First-principles data

We ran HSE06 on an arsenic substitutional complexed with a carbon substitutional in Si (silicon) (net magnetization 1 μB (q = 0), 0 μB (q = -1)) (remark: the pair isn't bound at some charges; such values missed their lab check) and found that its Franck–Condon relaxation energy in charge state 0 after a vertical transition from charge state -1 is 0.14 eV, its S (q = 0, from the q = -1 geometry) is 4.8, its effective vibrational energy ħΩ of the charge 0 state along the 0/-1 configuration coordinate is 30 meV, its Franck–Condon relaxation energy in charge state -1 after a vertical transition from charge state 0 is 0.15 eV, its S (q = -1, from the q = 0 geometry) is 4.6 and its effective vibrational energy ħΩ of the charge -1 state along the 0/-1 configuration coordinate is 31 meV.

When a nitrogen interstitial defect in baddeleyite-type hafnium dioxide (net magnetization 0 μB (q = -1), 1 μB (q = -2)) is calculated with r2SCAN (remark: one charge is never the lowest (negative U); such values missed their lab check), the Franck–Condon relaxation energy in charge state -1 after a vertical transition from charge state -2 is 2.64 eV.

When vanadium incorporated on the gallium sublattice in GaAs (gallium(III) arsenide) (net magnetization 2 μB (q = 0), 3 μB (q = -1)) is calculated with HSE06 (remark: such values missed their lab check), the Franck–Condon relaxation energy in charge state 0 after a vertical transition from charge state -1 is 0.18 eV, the S (q = 0, from the q = -1 geometry) is 13, the effective vibrational energy ħΩ of the charge 0 state along the 0/-1 configuration coordinate is 13 meV, the Franck–Condon relaxation energy in charge state -1 after a vertical transition from charge state 0 is 0.16 eV, the S (q = -1, from the q = 0 geometry) is 12 and the effective vibrational energy ħΩ of the charge -1 state along the 0/-1 configuration coordinate is 13 meV.

We ran HSE06 on bromine incorporated on the oxygen sublattice in alpha-aluminium oxide (net magnetization 0 μB (q = +1), 1 μB (q = 0)) (remark: one charge is never the lowest (negative U); such values missed their lab check) and found that its Franck–Condon relaxation energy in charge state +1 after a vertical transition from charge state 0 is 3.09 eV.

We ran DD-r2SCAN on a carbon interstitial defect in AlN (aluminum nitride) (M_tot = 1 μ_B at q = -1, M_tot = 0 μ_B at q = -2, metastable state at q = -1) (remark: such values missed their lab check) and found that its Franck–Condon relaxation energy in charge state -1 after a vertical transition from charge state -2 is 1.00 eV, its S (q = -1, from the q = -2 geometry) is 14, its effective vibrational energy ħΩ of the charge -1 state along the -1/-2 configuration coordinate is 65 meV, its Franck–Condon relaxation energy in charge state -2 after a vertical transition from charge state -1 is 1.02 eV, its S (q = -2, from the q = -1 geometry) is 14 and its effective vibrational energy ħΩ of the charge -2 state along the -1/-2 configuration coordinate is 65 meV.

We ran r2SCAN on manganese incorporated on the silicon sublattice in beta-silicon nitride (net magnetization 2 μB (q = +1), 3 μB (q = 0)) (remark: from an extrapolated curve; such values missed their lab check) and found that its Franck–Condon relaxation energy in charge state +1 after a vertical transition from charge state 0 is 0.68 eV and its S (q = +1, from the q = 0 geometry) is 9.6.

When scandium incorporated on the gallium sublattice complexed with a gallium vacancy defect in GaN (gallium(III) nitride) (net magnetization 3 μB (q = 0), 2 μB (q = -1)) is calculated with HISS (remark: the spin is unsure; such values missed their lab check), the Franck–Condon relaxation energy in charge state 0 after a vertical transition from charge state -1 is 0.71 eV, the S (q = 0, from the q = -1 geometry) is 18, the effective vibrational energy ħΩ of the charge 0 state along the 0/-1 configuration coordinate is 35 meV, the Franck–Condon relaxation energy in charge state -1 after a vertical transition from charge state 0 is 0.75 eV, the S (q = -1, from the q = 0 geometry) is 18 and the effective vibrational energy ħΩ of the charge -1 state along the 0/-1 configuration coordinate is 36 meV.

When a titanium interstitial defect in 4H-silicon carbide (No. 186) (net magnetization 0 μB (q = +4), 1 μB (q = +3)) is calculated with DD-r2SCAN (remark: an unsure charge correction; such values missed their lab check), the Franck–Condon relaxation energy in charge state +4 after a vertical transition from charge state +3 is 0.45 eV, the S (q = +4, from the q = +3 geometry) is 8.2, the effective vibrational energy ħΩ of the charge +4 state along the +4/+3 configuration coordinate is 48 meV, the Franck–Condon relaxation energy in charge state +3 after a vertical transition from charge state +4 is 0.47 eV, the S (q = +3, from the q = +4 geometry) is 8.3 and the effective vibrational energy ħΩ of the charge +3 state along the +4/+3 configuration coordinate is 50 meV.

When phosphorus incorporated on the oxygen sublattice in InGaZnO4 (IGZO) (No. 10) (ordered cation arrangement, O site bonded to 2 Ga and 2 Zn at 2.03 Å on average, net magnetization 1 μB (q = +2), 0 μB (q = +1)) is calculated with HSE06 (remark: one charge is never the lowest (negative U); such values missed their lab check), the Franck–Condon relaxation energy in charge state +2 after a vertical transition from charge state +1 is 0.93 eV, the S (q = +2, from the q = +1 geometry) is 32, the effective vibrational energy ħΩ of the charge +2 state along the +2/+1 configuration coordinate is 24 meV, the Franck–Condon relaxation energy in charge state +1 after a vertical transition from charge state +2 is 1.02 eV, the S (q = +1, from the q = +2 geometry) is 34 and the effective vibrational energy ħΩ of the charge +1 state along the +2/+1 configuration coordinate is 25 meV.

We ran DD-r2SCAN on interstitial H in monoclinic ZrO2 (P21/c) (net spin 1 μB at charge 0 and 0 μB at charge -1, in a metastable form at charge -1) (remark: one charge is never the lowest (negative U); a lower electronic state was found; such values missed their lab check) and found that its Franck–Condon relaxation energy in charge state 0 after a vertical transition from charge state -1 is 0.72 eV, its S (q = 0, from the q = -1 geometry) is 15, its effective vibrational energy ħΩ of the charge 0 state along the 0/-1 configuration coordinate is 37 meV, its Franck–Condon relaxation energy in charge state -1 after a vertical transition from charge state 0 is 0.51 eV, its S (q = -1, from the q = 0 geometry) is 10 and its effective vibrational energy ħΩ of the charge -1 state along the 0/-1 configuration coordinate is 35 meV.

When a fluorine interstitial defect complexed with a hydrogen interstitial defect in quartz (silicon dioxide) (No. 154) (net magnetization 1 μB (q = -1), 0 μB (q = -2)) is calculated with DD-r2SCAN (remark: one charge is never the lowest (negative U); the pair isn't bound at some charges; such values missed their lab check), the Franck–Condon relaxation energy in charge state -1 after a vertical transition from charge state -2 is 2.29 eV, the S (q = -1, from the q = -2 geometry) is 73, the effective vibrational energy ħΩ of the charge -1 state along the -1/-2 configuration coordinate is 28 meV, the Franck–Condon relaxation energy in charge state -2 after a vertical transition from charge state -1 is 2.69 eV, the S (q = -2, from the q = -1 geometry) is 48 and the effective vibrational energy ħΩ of the charge -2 state along the -1/-2 configuration coordinate is 52 meV.

We ran HSE06 on a mercury substitutional in C (carbon) (No. 227) (net magnetization 1 μB (q = -1), 0 μB (q = -2)) (remark: such values missed their lab check) and found that its Franck–Condon relaxation energy in charge state -1 after a vertical transition from charge state -2 is 0.12 eV, its S (q = -1, from the q = -2 geometry) is 3.2, its effective vibrational energy ħΩ of the charge -1 state along the -1/-2 configuration coordinate is 37 meV, its Franck–Condon relaxation energy in charge state -2 after a vertical transition from charge state -1 is 0.12 eV, its S (q = -2, from the q = -1 geometry) is 3.2 and its effective vibrational energy ħΩ of the charge -2 state along the -1/-2 configuration coordinate is 37 meV.

When a silicon vacancy defect in HfSiO4 (hafnium orthosilicate) (No. 141) (net magnetization 2 μB (q = 0), 1 μB (q = -1)) is calculated with DD-r2SCAN (remark: the same atoms are lower as another defect; such values missed their lab check), the Franck–Condon relaxation energy in charge state 0 after a vertical transition from charge state -1 is 1.45 eV, the S (q = 0, from the q = -1 geometry) is 42, the effective vibrational energy ħΩ of the charge 0 state along the 0/-1 configuration coordinate is 30 meV, the Franck–Condon relaxation energy in charge state -1 after a vertical transition from charge state 0 is 1.71 eV, the S (q = -1, from the q = 0 geometry) is 43 and the effective vibrational energy ħΩ of the charge -1 state along the 0/-1 configuration coordinate is 36 meV.

When nickel incorporated on the silicon sublattice in zincblende Si0.5Ge0.5 (ordered alloy, total magnetic moment 1 μB for q = +1 and 2 μB for q = 0) is calculated with r2SCAN (remark: the same atoms are lower as another defect; the spin is unsure; such values missed their lab check), the Franck–Condon relaxation energy in charge state +1 after a vertical transition from charge state 0 is 0.03 eV, the S (q = +1, from the q = 0 geometry) is 2.6, the effective vibrational energy ħΩ of the charge +1 state along the +1/0 configuration coordinate is 10 meV, the Franck–Condon relaxation energy in charge state 0 after a vertical transition from charge state +1 is 0.03 eV, the S (q = 0, from the q = +1 geometry) is 2.6 and the effective vibrational energy ħΩ of the charge 0 state along the +1/0 configuration coordinate is 13 meV.

We ran r2SCAN on Mn on La's site in hexagonal La2O3 (P-3m1) (net spin 3 μB at charge +1 and 4 μB at charge 0, in a metastable form at charge +1) (remark: one charge is never the lowest (negative U); may be a broken-symmetry spin state; such values missed their lab check) and found that its Franck–Condon relaxation energy in charge state 0 after a vertical transition from charge state +1 is 1.74 eV.

We ran HISS on a copper substitutional in Ge (germanium) (net magnetization 2 μB (q = -1), 1 μB (q = -2)) (remark: the spin is unsure; such values missed their lab check) and found that its Franck–Condon relaxation energy in charge state -1 after a vertical transition from charge state -2 is 0.08 eV, its S (q = -1, from the q = -2 geometry) is 6.5, its effective vibrational energy ħΩ of the charge -1 state along the -1/-2 configuration coordinate is 12 meV, its Franck–Condon relaxation energy in charge state -2 after a vertical transition from charge state -1 is 0.10 eV, its S (q = -2, from the q = -1 geometry) is 8.2 and its effective vibrational energy ħΩ of the charge -2 state along the -1/-2 configuration coordinate is 13 meV.